Simulation summary

[DFT (PBE)] CsCl-type thorium monoarsenide: density = 10.48 g/cm³, energy above competing phases = 287 meV/atom, cohesive energy = 5.74 eV/atom, states at Fermi level = 0.89 per eV per atom